Computed values

MoReS4 (P-3m1); LDA (remark: doubtful: it includes the strain energy of another functional's geometry); energy of formation -0.8 eV/atom
Be2NbScSi2 (P-3m1), at 4 GPa; PBEsol; density of states within about 0.2 eV of the Fermi level 0.180 states/eV per atom